First-principles data

Q: What does MACE-MPA-0 (machine-learned potential) give for a neutral vanadium vacancy defect (next to 2 S and 4 Se) in orthorhombic VMoS₃Se [Pmm2, no. 25] (24 atoms per supercell, pure elements as reference) (remark: doubtful: it includes the strain energy of another functional's geometry)?
A: The defect formation enthalpy ΔH_f is 4.09 eV.

Task: estimate the r2SCAN result for a neutral Ti-on-Mo antisite defect (8-fold site) in orthorhombic MoTi [Pmmn, no. 59] (Ti-rich environment, 32 atoms per supercell).
Answer: defect formation enthalpy ΔH_f 0.30 eV

Q: What does HSE06+D3(BJ) give for a neutral Se vacancy (site 1 of 4) in In3GaTe2Se2 [P3m1] (48-atom cell, from the pure elements) (remark: doubtful: it includes the strain energy of another functional's geometry)?
A: The defect formation enthalpy ΔH_f is 3.23 eV.

Q: What does r2SCAN+rVV10 give for a neutral Al-on-Mg antisite defect in tetragonal AlZr₂Mg [P4/mmm, no. 123] (36 atoms per supercell, pure elements as reference)?
A: The defect formation enthalpy ΔH_f is -0.70 eV.

Q: What does r2SCAN give for a neutral Cs vacancy defect in tetragonal InCs₂Cl₅ [I4mm, no. 107] (32 atoms per supercell, pure elements as reference)?
A: The defect formation enthalpy ΔH_f is 6.08 eV.

Q: What does LDA give for the neutral S self-interstitial in monoclinic CdAgKS₂ [P2/c, no. 13] (30 atoms per supercell, pure elements as reference) (remark: doubtful: it relaxed to a cell whose proportions differ from the given one's by over 8%)?
A: The defect formation enthalpy ΔH_f is 0.55 eV.

Q: What does SevenNet-0 (machine-learned potential) give for a neutral Fe vacancy defect (site 2 of 3) in tetragonal CoFe₃ [I4/mmm, no. 139] (Fe-rich environment, 32 atoms per supercell)?
A: The defect formation enthalpy ΔH_f is 1.45 eV.

Q: What does r2SCAN+rVV10 give for a neutral Al vacancy defect (site 1 of 3) in monoclinic Al₃GaIn₄P₈ [Pm, no. 6] (32 atoms per supercell, pure elements as reference)?
A: The defect formation enthalpy ΔH_f is 5.06 eV.

Task: estimate the N12 result for a neutral Ag vacancy defect in orthorhombic Cu₄AgTi₃ [Pmm2, no. 25] (32 atoms per supercell, pure elements as reference) (remark: doubtful: it includes the strain energy of another functional's geometry).
Answer: defect formation enthalpy ΔH_f 1.21 eV

Q: What does r2SCAN give for a neutral La-on-In antisite defect (12-fold site) in tetragonal In₅AuLa [P4/mmm, no. 123] (28 atoms per supercell, pure elements as reference) (remark: doubtful)?
A: The defect formation enthalpy ΔH_f is -0.03 eV.

Q: What does PET-OMat-S (machine-learned potential) give for a neutral Au-on-Sr antisite defect in tetragonal AuPtSr₂N [P4/mmm, no. 123] (30 atoms per supercell, pure elements as reference)?
A: The defect formation enthalpy ΔH_f is 2.73 eV.

Q: What does WC give for a neutral Ge vacancy (site 3 of 11) in Ge11Si [Pm] (48-atom cell, Si-rich) (remark: doubtful: it includes the strain energy of another functional's geometry)?
A: The defect formation enthalpy ΔH_f is 2.25 eV.

Task: estimate the PBEsol result for a neutral Zn-on-Cd antisite defect in cubic ZnCd₃Se₄ [P4̄3m, no. 215] (32 atoms per supercell, pure elements as reference).
Answer: defect formation enthalpy ΔH_f -0.15 eV

Q: What does r2SCAN+rVV10 give for a neutral Ru-on-Ga antisite in Ti5Ru4Ga [P4/mmm] (40-atom cell, from the pure elements)?
A: The defect formation enthalpy ΔH_f is -0.87 eV.

Task: estimate the MACE-MPA-0 (machine-learned potential) result for a neutral C interstitial in tetragonal NiCrSrP₂ [I4̄m2, no. 119] (25 atoms per supercell, pure elements as reference).
Answer: defect formation enthalpy ΔH_f 1.33 eV

Task: estimate the SevenNet-l3i5 (machine-learned potential) result for a neutral Nb-on-Co antisite defect in orthorhombic NiCoRuNb [Pmmm, no. 47] (32 atoms per supercell, pure elements as reference).
Answer: defect formation enthalpy ΔH_f -0.04 eV